Computed values

Ca2NF in I41/amd, compare: mixture / RPBE against the same mixture / energy in RPBE above the mixture of its competing phases -44 meV per atom
rhombohedral SrCa2WO6 in R3, compare: mixture / RPBE against the same mixture / energy in RPBE above the mixture of its competing phases 37 meV per atom
hexagonal KLi2Be3P3 in P6_3/mmc, compare: mixture / RPBE against the same mixture / energy in RPBE above the mixture of its competing phases 45 meV per atom
Ba2InO2N in Cmc21, compare: mixture / RPBE against the same mixture / energy in RPBE above the mixture of its competing phases 105 meV per atom
orthorhombic Lu3Pt5Al6 in Immm, compare: mixture / RPBE against the same mixture / energy in RPBE above the mixture of its competing phases 1 meV per atom
monoclinic Hg6B8O15 in P2/c, compare: mixture / RPBE against the same mixture / energy in RPBE above the mixture of its competing phases -6 meV per atom
monoclinic Ba2NdBiO6 in P2_1/c, compare: mixture / RPBE against the same mixture / energy in RPBE above the mixture of its competing phases -36 meV per atom
monoclinic LiLu5Ti2O12 in P2_1/c, compare: mixture / RPBE against the same mixture / energy in RPBE above the mixture of its competing phases 70 meV per atom
SrCuBi in P63/mmc, compare: mixture / RPBE against the same mixture / energy in RPBE above the mixture of its competing phases 13 meV per atom
cubic Li2BiFe3O8 in P4_332, compare: mixture / RPBE against the same mixture / energy in RPBE above the mixture of its competing phases 44 meV per atom
Hg3Re2O8S2 in R-3m, compare: mixture / RPBE against the same mixture / energy in RPBE above the mixture of its competing phases -97 meV per atom
monoclinic lead oxymolybdate (Pb2MoO5) in C2/m, compare: mixture / RPBE against the same mixture / energy in RPBE above the mixture of its competing phases -40 meV per atom